PBEsol gives the band of the Si-O stretch of O bonded to Hf and Si (mixed with the Hf-O stretch of O bonded to Hf and Si; one mode per cell) at the reacting site before the step O-Hf(C5H5)2Cl* + H2O → O-Hf(C5H5)2(OH)* + HCl (earlier: HfCp2Cl2 binds at O-H and loses Cl as HCl) on α-cristobalite SiO2(101) with a single-silanol density of 4.9 nm⁻² (1.6 nm² surface cell) (remark: such values missed their lab check in r2SCAN+rVV10) a harmonic vibrational wavenumber ν̃ of 1023 cm-1.